Simulation summary

When alpha-hafnium diantimonide (relaxed using the r2SCAN functional, c the shortest axis and b the longest) is calculated with r2SCAN with spin–orbit coupling, the Fermi velocity averaged over the Fermi surface is 3.96 ×10⁵ m/s.
When AuTlSb [Pna21] (r2SCAN structure, axes c < a < b) is calculated with LAK (remark: without dispersion, so weakly bound layers or chains may lie too far apart), the Fermi velocity averaged over the Fermi surface is 5.17 ×10⁵ m/s.
When CsK2 [No. 194] (r2SCAN lattice parameters and atomic positions) is calculated with r2SCAN with spin–orbit coupling, the Fermi velocity averaged over the Fermi surface is 5.73 ×10⁵ m/s.
We ran r²SCAN on Pd3Bi2S2 [I213] (r2SCAN structure) and found that its Fermi velocity averaged over the Fermi surface is 6.77 ×10⁵ m/s.
We ran r2SCAN with spin–orbit coupling on PtHg [P4/mmm] (r2SCAN structure) and found that its Fermi velocity averaged over the Fermi surface is 11.3 ×10⁵ m/s.
When Ba2Cd3Bi4 [No. 64] (relaxed using the r2SCAN functional, a the shortest axis and b the longest) is calculated with PBEsol (remark: without dispersion, so weakly bound layers or chains may lie too far apart), the Fermi velocity averaged over the Fermi surface is 5.88 ×10⁵ m/s.
We ran PBEsol on Nb2C [P-3m1] (r2SCAN structure) (remark: the lattice has imaginary phonons at 295 K in one or more functionals) and found that its Fermi velocity averaged over the Fermi surface is 4.06 ×10⁵ m/s.
When Hf3P2 [Pnma] (r2SCAN structure, axes b < c < a) is calculated with HSE06, the Fermi velocity averaged over the Fermi surface is 4.21 ×10⁵ m/s.
When parkerite (Ni3Bi2S2) (structure relaxed with r2SCAN, axes chosen so that a > b > c) is calculated with r²SCAN, the Fermi velocity averaged over the Fermi surface is 6.20 ×10⁵ m/s.
We ran PBEsol on InNbS2 [No. 187] (r2SCAN lattice parameters and atomic positions) and found that its Fermi velocity averaged over the Fermi surface is 5.05 ×10⁵ m/s.
We ran r²SCAN on Zr5Ge3 [P63/mcm] (r2SCAN structure) and found that its Fermi velocity averaged over the Fermi surface is 4.03 ×10⁵ m/s.
We ran PBEsol on Sr2Au6Zn3 [No. 167] (r2SCAN lattice parameters and atomic positions) and found that its Fermi velocity averaged over the Fermi surface is 6.91 ×10⁵ m/s.